Computed values

compound  symmetry  method  atomic volume [Å³ per atom]
ThTl2F6  P-62m  r²SCAN  17.5